Simulation summary

With the RPA on the spins' coupling (on r2SCAN+U's orbitals), we obtain for monoclinic MnTlF4 (#15) an energy of antiparallel relative to parallel spins in the random phase approximation of 0.0 meV per magnetic atom.

Calculations on NH4FePO4·H2O (Pc) with the RPA on the spins' coupling (on r2SCAN+U's orbitals) yield an energy of antiparallel relative to parallel spins in the random phase approximation of -9 meV per magnetic atom and a single-anion-mediated magnetic coupling from the RPA of -4.7 meV.

Calculations on tetragonal NpRb2O4 (#139) (u: 1.0) with the RPA on the spins' coupling (on r2SCAN+U's orbitals) (remark: too small to rank the orders) yield an energy of antiparallel relative to parallel spins in the random phase approximation of 3 meV per magnetic atom.

With the RPA on the spins' coupling (on r2SCAN+U's orbitals), we obtain for trigonal NiAsO3 (#162) an energy of antiparallel relative to parallel spins in the random phase approximation of -8 meV per magnetic atom.

Calculations on rhombohedral Rh3FeSr6O12 (#155) with the RPA on the spins' coupling (on r2SCAN+U's orbitals) (remark: too small to rank the orders) yield an energy of antiparallel relative to parallel spins in the random phase approximation of 0.0 meV per magnetic atom.

With the RPA on the spins' coupling (on r2SCAN+U's orbitals), we obtain for rhombohedral RuCo3Ca6O12 (#155) an energy of antiparallel relative to parallel spins in the random phase approximation of -6 meV per magnetic atom.

With the RPA on the spins' coupling (on r2SCAN+U's orbitals), we obtain for rhombohedral silver chromium disulfide (#160) (remark: too small to rank the orders) an energy of antiparallel relative to parallel spins in the random phase approximation of 1 meV per magnetic atom.

With the RPA on the spins' coupling (on r2SCAN+U's orbitals), we obtain for cubic FeMg3O4 (#221) an energy of antiparallel relative to parallel spins in the random phase approximation of -75 meV per magnetic atom and a single-anion-mediated magnetic coupling from the RPA of -12.5 meV.

With the RPA on the spins' coupling (on r2SCAN+U's orbitals), we obtain for tetragonal VLi2F6 (#136) (remark: too small to rank the orders) an energy of antiparallel relative to parallel spins in the random phase approximation of 0.0 meV per magnetic atom.

Calculations on trigonal VCa2O3 (#164) with the RPA on the spins' coupling (on r2SCAN+U's orbitals) yield an energy of antiparallel relative to parallel spins in the random phase approximation of -85 meV per magnetic atom.

With the RPA on the spins' coupling (on r2SCAN+U's orbitals), we obtain for spinel mercury chromite (remark: too small to rank the orders) an energy of antiparallel relative to parallel spins in the random phase approximation of 4 meV per magnetic atom.

Calculations on trigonal V4Sc2O9 (#165) with the RPA on the spins' coupling (on r2SCAN+U's orbitals) yield an energy of antiparallel relative to parallel spins in the random phase approximation of -15 meV per magnetic atom.

Calculations on monoclinic cobalt dioxide (#12) with the RPA on the spins' coupling (on r2SCAN+U's orbitals) yield an energy of antiparallel relative to parallel spins in the random phase approximation of -68 meV per magnetic atom.

Calculations on FeTi2O5 (Cmcm) with the RPA on the spins' coupling (on r2SCAN+U's orbitals) yield an energy of antiparallel relative to parallel spins in the random phase approximation of -14 meV per magnetic atom and a single-anion-mediated magnetic coupling from the RPA of -6.8 meV.

Calculations on tetragonal CoBa3O5 (#140) with the RPA on the spins' coupling (on r2SCAN+U's orbitals) (remark: too small to rank the orders) yield an energy of antiparallel relative to parallel spins in the random phase approximation of 0.0 meV per magnetic atom.

Calculations on orthorhombic barium manganese fluoride (#36) with the RPA on the spins' coupling (on r2SCAN+U's orbitals) yield an energy of antiparallel relative to parallel spins in the random phase approximation of -13 meV per magnetic atom.

With the RPA on the spins' coupling (on r2SCAN+U's orbitals), we obtain for monoclinic Fe4SrBaO7 (#9) an energy of antiparallel relative to parallel spins in the random phase approximation of -124 meV per magnetic atom.

With the RPA on the spins' coupling (on r2SCAN+U's orbitals), we obtain for fresnoite-type V3Rb2O8 (remark: too small to rank the orders) an energy of antiparallel relative to parallel spins in the random phase approximation of 0.0 meV per magnetic atom.

Calculations on monoclinic potassium iron(III) pyrophosphate (#14) with the RPA on the spins' coupling (on r2SCAN+U's orbitals) yield an energy of antiparallel relative to parallel spins in the random phase approximation of -6 meV per magnetic atom.

With the RPA on the spins' coupling (on r2SCAN+U's orbitals), we obtain for cubic OsInBa2O6 (#225) an energy of antiparallel relative to parallel spins in the random phase approximation of -24 meV per magnetic atom.

With the RPA on the spins' coupling (on r2SCAN+U's orbitals), we obtain for zinc-blende manganese telluride an energy of antiparallel relative to parallel spins in the random phase approximation of -57 meV per magnetic atom and a single-anion-mediated magnetic coupling from the RPA of -7.1 meV.